We ran DFT-HSE06 on a Li substitutional on B (LiB) in h-boron nitride in P6₃/mmc and found that its nearest-neighbor Li-N distance (charge state 0) is 1.94 angstrom, its Li displacement from the ideal lattice site, charge state 0 is 1.22 angstrom, its nearest-neighbor Li-N distance (charge state -1) is 1.79 angstrom, its Li displacement from the ideal lattice site, charge state -1 is 1.10 angstrom, its nearest-neighbor Li-N distance (charge state -2) is 1.75 angstrom and its Li displacement from the ideal lattice site, charge state -2 is 0.85 angstrom. We ran DD-RSH-CAM on a Li substitutional on Si (LiSi) in beta-trisilicon tetranitride and found that its nearest-neighbor Li-N distance (charge state -2) is 1.87 angstrom, its Li displacement from the ideal lattice site, charge state -2 is 0.09 angstrom, its nearest-neighbor Li-N distance (charge state -3) is 1.90 angstrom and its Li displacement from the ideal lattice site, charge state -3 is 0.05 angstrom.